Computed values

substitutional Ti at the Si site 3.0 Å below the Co/Si-terminated CoSi(100) surface by r2SCAN+rVV10 on rescaled rev-vdW-DF2 geometries (remark: the same calculation in rev-vdW-DF2 missed its lab check on pure metals; the slab may have a lower magnetic state; the clean slab may be magnetic) => substitution energy (Ti taken from solid Ti, Si returned to solid Si) 0.22 eV
amorphous Ru50Ta50 with one Ta atom replaced by La, averaged over sites by PBEsol on r2SCAN geometries (remark: not checked against measurements; a learned potential made the glass; only 2 sites gave a value) => substitution energy (against bulk La and bulk Ta) 1.83 eV
Rh(211) (stepped surface) with Ge on one top-plane Rh site by BEEF-vdW on rescaled rev-vdW-DF2 geometries (remark: the same calculation in rev-vdW-DF2 missed its lab check on pure metals) => substitution energy (Ge taken from solid Ge, Rh returned to solid Rh) -2.06 eV, segregation energy (from the like site 4.5 Å deep, negative if this site is favored) -1.45 eV
single iodine atom substituted into the ruthenium lattice 0.7 Å beneath the (10-10) face, iodine relaxes away from the ideal site by rev-vdW-DF2 (remark: this method missed its lab check on pure metals) => substitution energy (I taken from gaseous HI minus ½ H2, Ru returned to solid Ru) -1.54 eV, segregation energy (from the like site 4.6 Å deep, negative if this site is favored) -5.19 eV
one Zn atom filling a single Nb vacancy 3.3 Å beneath the Si-terminated (10-12) facet of NbSi2 by RPBE on rescaled rev-vdW-DF2 geometries (remark: the same calculation in rev-vdW-DF2 missed its lab check on pure metals) => substitution energy (Zn taken from solid Zn, Nb returned to solid Nb) 3.11 eV, segregation energy (from the like site 4.1 Å deep, negative if this site is favored) -0.46 eV
single molybdenum atom substituted into the copper lattice 1.2 Å beneath the (110) face by r2SCAN+rVV10 on rescaled rev-vdW-DF2 geometries (remark: the same calculation in rev-vdW-DF2 missed its lab check on pure metals) => substitution energy (Mo taken from solid Mo, Cu returned to solid Cu) 1.91 eV, segregation energy (from the like site 3.7 Å deep, negative if this site is favored) 0.01 eV
Mo in place of one Si atom 0.3 Å below the Si-terminated C49-TiSi2(021) surface, axes a < c < b by r2SCAN+rVV10 on rescaled rev-vdW-DF2 geometries (remark: the same calculation in rev-vdW-DF2 missed its lab check on pure metals; the real surface would probably be partly covered by its own adatoms) => substitution energy (Mo taken from solid Mo, Si returned to solid Si) 1.93 eV, segregation energy (from the like site 5.1 Å deep, negative if this site is favored) -0.36 eV
Cl substituting for one Al atom at a depth of 2.7 Å in Al-terminated γ-TiAl(110), (hkl) based on the 4-atom cell, Cl displaced from the site after relaxation by BEEF-vdW on rescaled rev-vdW-DF2 geometries (remark: the same calculation in rev-vdW-DF2 missed its lab check on pure metals) => substitution energy (Cl taken from gaseous HCl minus ½ H2, Al returned to solid Al) 2.57 eV, segregation energy (from the like site 5.5 Å deep, negative if this site is favored) -0.06 eV
Ni-substituted NiSi2(111) (Si-terminated, one Si → Ni, site depth 3.0 Å) by RPBE on rescaled rev-vdW-DF2 geometries (remark: the same calculation in rev-vdW-DF2 missed its lab check on pure metals) => substitution energy (Ni taken from ferromagnetic solid Ni, Si returned to solid Si) -0.19 eV, segregation energy (from the like site 4.6 Å deep, negative if this site is favored) 0.22 eV
substitutional O at the Ti site 0.2 Å below the Si/Ti-terminated Ti5Si3(0001) surface, oxygen relaxes away from the ideal site by RPBE on rescaled rev-vdW-DF2 geometries (remark: the same calculation in rev-vdW-DF2 missed its lab check on pure metals) => substitution energy (O taken from gaseous H2O minus H2, Ti returned to solid Ti) -0.86 eV
single nitrogen atom substituted into the molybdenum lattice 0.7 Å beneath the (111) face, nitrogen relaxes away from the ideal site by BEEF-vdW on rescaled rev-vdW-DF2 geometries (remark: the same calculation in rev-vdW-DF2 missed its lab check on pure metals) => substitution energy (N taken from gaseous NH3 minus 3/2 H2, Mo returned to solid Mo) 0.89 eV, segregation energy (from the like site 5.2 Å deep, negative if this site is favored) -1.82 eV
one Ta atom filling a single Ru vacancy 1.3 Å beneath the Al-terminated (100) facet of RuAl by rev-vdW-DF2 (remark: this method missed its lab check on pure metals) => substitution energy (Ta taken from solid Ta, Ru returned to solid Ru) 1.49 eV, segregation energy (from the like site 4.3 Å deep, negative if this site is favored) 1.02 eV
Si in place of one Ir atom 3.8 Å below the Ir(100) surface by r2SCAN+rVV10 on rescaled rev-vdW-DF2 geometries (remark: the same calculation in rev-vdW-DF2 missed its lab check on pure metals; the real surface reconstructs, unlike this one) => substitution energy (Si taken from solid Si, Ir returned to solid Ir) -0.24 eV
Cl in place of one Ti atom 4.2 Å below the TiN(100) surface by r2SCAN+rVV10 on rescaled rev-vdW-DF2 geometries (remark: the same calculation in rev-vdW-DF2 missed its lab check on pure metals; run without spin, though it may be magnetic) => substitution energy (Cl taken from gaseous HCl minus ½ H2, Ti returned to solid Ti) 8.83 eV
one Al atom filling a single Pt vacancy 4.0 Å beneath the Si-terminated (011) facet of PtSi, cell edges b₀ < a₀ < c₀ by rev-vdW-DF2 (remark: this method missed its lab check on pure metals) => substitution energy (Al taken from solid Al, Pt returned to solid Pt) 1.78 eV
amorphous W2N with one W atom replaced by Pd, averaged over sites by PBEsol on r2SCAN geometries (remark: not checked against measurements; a learned potential made the glass) => substitution energy (against bulk Pd and bulk W) -0.03 eV
O-substituted CoSi2(111) (Si-terminated, one Si → O, site depth 6.1 Å), oxygen relaxes away from the ideal site by rev-vdW-DF2 (remark: this method missed its lab check on pure metals; the thin clean slab is slightly more stable with its upper planes slid; in this small cell a structure with slid planes lies lower) => substitution energy (O taken from gaseous H2O minus H2, Si returned to solid Si) 2.70 eV
F in place of one N atom in the top plane of the N-terminated ε-TaN(10-11) surface by rev-vdW-DF2 (remark: this method missed its lab check on pure metals; metastable, as the impurity lies lower away from the site) => substitution energy (F taken from gaseous HF minus ½ H2, N returned to gaseous NH3 minus 3/2 H2) 0.66 eV, segregation energy (from the like site 4.8 Å deep, negative if this site is favored) -3.03 eV
W in place of one Si atom 4.4 Å below the Si-terminated tetragonal MoSi2(112) surface by BEEF-vdW on rescaled rev-vdW-DF2 geometries (remark: the same calculation in rev-vdW-DF2 missed its lab check on pure metals) => substitution energy (W taken from solid W, Si returned to solid Si) 2.50 eV
Co(0001) (FM state) with Ga on one Co site 1.9 Å deep by rev-vdW-DF2 (remark: this method missed its lab check on pure metals) => substitution energy (Ga taken from gaseous GaH3 minus 3/2 H2, Co returned to ferromagnetic solid Co) -1.71 eV, segregation energy (from the like site 4.0 Å deep, negative if this site is favored) 0.14 eV
(100) face of tungsten with one silicon atom incorporated substitutionally in its first atomic layer by RPBE on rescaled rev-vdW-DF2 geometries (remark: the same calculation in rev-vdW-DF2 missed its lab check on pure metals) => substitution energy (Si taken from solid Si, W returned to solid W) -1.52 eV, segregation energy (from the like site 4.6 Å deep, negative if this site is favored) -2.40 eV
Mg in place of one Ni atom 4.2 Å below the Al/Ni-terminated NiAl(110) surface by BEEF-vdW on rescaled rev-vdW-DF2 geometries (remark: the same calculation in rev-vdW-DF2 missed its lab check on pure metals) => substitution energy (Mg taken from solid Mg, Ni returned to ferromagnetic solid Ni) 2.08 eV
single Ti-for-W substitution 1.2 Å under the terminating Si plane of tetragonal WSi2(112) by RPBE on rescaled rev-vdW-DF2 geometries (remark: the same calculation in rev-vdW-DF2 missed its lab check on pure metals) => substitution energy (Ti taken from solid Ti, W returned to solid W) -0.54 eV, segregation energy (from the like site 5.1 Å deep, negative if this site is favored) -0.27 eV
Zn in place of one Al atom 2.4 Å below the Al(111) surface by rev-vdW-DF2 (remark: this method missed its lab check on pure metals) => substitution energy (Zn taken from solid Zn, Al returned to solid Al) 0.09 eV, segregation energy (from the like site 4.7 Å deep, negative if this site is favored) -0.02 eV